Task: estimate the r2SCAN result for a (001)-oriented ThFe₂Si₂ surface (space group I4/mmm, No. 139) (non-spin-polarized).
Answer: surface energy 1.71 J/m2